B on Si's site next to N on O's site in alpha-quartz SiO2 [P3221] (charge -1, spin 1/2, about C1 symmetry, nucleus: Si with 4 O at 1.58 to 1.63 Å, 3.71 Å from the atom with the most spin) was studied in HSE06 hybrid DFT, where its atomic spin population (Voronoi partitioning) equals 0.002 electrons, its p contribution to the site's PAW-sphere spin magnetisation equals 0.001 electrons and its d-orbital spin population in the atom's PAW sphere equals 0.001 electrons. Within r2SCAN meta-GGA, an In atom (neighbours O at 2.11, 2.17, 2.18 and 2.27 Å; H at 1.81 Å; nearest metal Zn at 3.00 Å; 1.81 Å from the defect) at an O vacancy holding two H (charge 0; as two H on metals; the missing O was bonded to 4 In; nearest metals In at 2.1 Å, In at 2.3 Å, In at 2.3 Å, In at 2.5 Å and Zn at 3.5 Å) in reduced-density amorphous InGaZnO4 (ρ = 5.53 g cm⁻³) (remark: such values missed their lab check, which had only other elements; a learned potential made the glass; the structure isn't a minimum in HSE06) is found to have a ¹¹⁵In C_Q of 107 MHz and an electric-field-gradient (EFG) asymmetry η of 0.79.